DFT results

HfZrIn6 (space group No. 107), (1,1) superlattice / r2SCAN / formation energy -0.2 eV/atom
HfNi4Hg (space group No. 216) / PET-OMat-S (machine-learned potential) / volume 14 Å³/atom
TaNbAsP (space group Cm), 1 + 1 superlattice / PET-MAD-S 1.6 (machine-learned potential) / volume 17 Å³/atom
RbTlF2 (space group No. 38), (3,3) superlattice / rev-vdW-DF2 / formation energy -2.2 eV/atom
Ru2NiPt8Au (space group No. 25), (2,2) superlattice / r2SCAN / density of states within about 0.4 eV of the Fermi level 1.043 states/eV per atom / spin polarisation near the Fermi level -2.23 % / largest spin moment on one atom 1.634 μB
BaPbBr (space group No. 166) / PBEsol / formation energy -1.4 eV/atom
Ir4CoPtNi2 (space group P-4m2), 1 + 1 superlattice / r2SCAN+rVV10 / volume 13 Å³/atom
Cs4Cd4P2BiSb (space group P4mm), 2 + 2 superlattice / OFR2 (remark: doubtful: it includes the strain energy of another functional's geometry) / formation energy -0.4 eV/atom
CaCoAuSiGe (space group No. 44), (1,1) superlattice / N12 / density of states within about 0.4 eV of the Fermi level 0.603 states/eV per atom / spin polarisation near the Fermi level -15.16 % / largest spin moment on one atom 0.881 μB
Ca4Cu3Ag3Ga2 (space group No. 166), (2,2) superlattice / PBEsol / density of states within about 0.4 eV of the Fermi level 0.488 states/eV per atom
Ir3NiAu (space group P2/m), 1 + 1 superlattice / PET-OMat-S (machine-learned potential) / formation energy 0.2 eV/atom
BaLa2Co (space group No. 160) / r2SCAN / lattice constant a 4.150 Å / lattice constant c 30.00 Å / density 5.277 g/cm³ / mean distance to the nearest neighbour 3.123 Å / mean distance from Co to its 6 nearest neighbours 2.784 Å